{"compound": "TaV2N", "space_group": "C2/m, no. 12", "method": "r2SCAN+rVV10", "volume [Å³ per atom]": 12.2}
{"compound": "ScAl5N6", "space_group": "P-4m2", "system": "+0.8% biaxial strain in the (110) plane", "method": "GGA-PBEsol", "volume [Å³ per atom]": 11.1}